transition-state theory on optB88-vdW//r2SCAN+rVV10 (no better than guessing on published processes) predicts that the initial uptake of MoOF4 after the inhibitor bis(dimethylamino)dimethylsilane (100 Pa; a full layer wherever it stays) on clean W(110) vs. a-Si3N4, σ(NH2) = 4.3 nm⁻², σ(NH) = 4.3 nm⁻² (under 10 Pa of precursor) (remark: r2SCAN+rVV10 missed its lab check on sticking probabilities; first steps on ideal surfaces, not a film's selectivity; one patch of a glass that a learned potential made; the slab has a lower form; this approach missed its lab check on selectivity; uptake on W(110) is rough) has a log10 of the ratio of the uptake rate on W(110) to that on Si3N4 at 250 °C of 0.0, a log10 of the ratio of the uptake rate on W(110) to that on Si3N4 at 400 °C of 0.0 and a log10 of the ratio of the uptake rate on W(110) to that on Si3N4 at 550 °C of 0.0.